Simulation summary

* TiVO4 (#26), (001) biaxial strain, ε = +1%: GGA-PBE lattice constant a 3.847 angstrom, b lattice parameter 8.884 angstrom, lattice parameter c 5.873 angstrom, mass density 2.694 g cm⁻³, mean NN distance 1.837 angstrom, shortest O–X distance (X in the first shell) 1.765 angstrom
* PZT 50/50 (#38), +2.25% (001) biaxial strain, out-of-plane dimension fixed: GGA-PBE (remark: doubtful) electron effective mass m* 0.31 mₑ
* TaNb2N3 (#11): r²SCAN shortest N–X distance (X in the first shell) 2.165 angstrom, maximum first-shell N–neighbour separation r_max 2.298 angstrom
* HfVO4 (Cmmm), +1.6% uniaxial strain along [100]: r²SCAN+rVV10 (remark: doubtful: the gap is so narrow that the bands may be crossed or inverted) theoretical band gap 0.11 eV